Simulation summary

We ran PBE on Co3NiSi8 (Cmmm) (at 8 GPa) and found that its maximum distance from Ni to its first-shell neighbors is 2.319 Å and its volume change is -4.083 %.
We ran PBE on InNi2Sb (Immm) and found that its maximum distance from Ni to its first-shell neighbors is 3.233 Å.
We ran PBEsol on Ge3Ni3RuSi (Pm) (-2.4% biaxial strain in the (001) plane) and found that its maximum distance from Ni to its first-shell neighbors is 2.801 Å and its out-of-plane strain normal to (001) is 2.473 %.
We ran PBE on CoNi3Si4 (Pm) (+1.5% biaxial strain in the (010) plane) and found that its maximum distance from Ni to its first-shell neighbors is 2.750 Å and its out-of-plane strain normal to (010) is -2.526 %.
When ordered Ni2Ge0.5Si0.5 (Pmmn) is calculated with PBE, the maximum distance from Ni to its first-shell neighbors is 2.726 Å.
We ran PBE on orthorhombic NiSiTi (-1% biaxial strain in the (001) plane) and found that its maximum distance from Ni to its first-shell neighbors is 2.893 Å and its out-of-plane strain normal to (001) is 0.698 %.
When F4MnNi (Cmmm) (-0.8% uniaxial strain along [100]) is calculated with PBEsol, the maximum distance from Ni to its first-shell neighbors is 2.033 Å and the average transverse strain is 0.160 %.
When FeNiO2 (C2/m) (-2.25% uniaxial strain along [010]) is calculated with PBEsol, the maximum distance from Ni to its first-shell neighbors is 2.095 Å and the average transverse strain is 0.744 %.
When Co2IrNi (Pmmm) is calculated with PBE (remark: not the ground state), the maximum distance from Ni to its first-shell neighbors is 2.584 Å.
We ran r2SCAN on Ni3PdSi4 (Pm) (+2.4% uniaxial strain along [001]) and found that its maximum distance from Ni to its first-shell neighbors is 2.814 Å and its average transverse strain is -0.780 %.
We ran PBEsol on Pt2Mo-type MoNi2 (Immm) and found that its maximum distance from Ni to its first-shell neighbors is 2.590 Å.
We ran PBEsol on Fe2MnNi3 (C2/m) (-3% uniaxial strain along [100]) and found that its maximum distance from Ni to its first-shell neighbors is 2.498 Å and its average transverse strain is 1.102 %.